{"compound": "ZrMoN2", "space_group": "P-6m2", "system": "at 7.5 GPa", "method": "DFT-r2SCAN", "electronic density of states near the Fermi level (within about 0.2 eV) [states/eV per atom]": 0.369}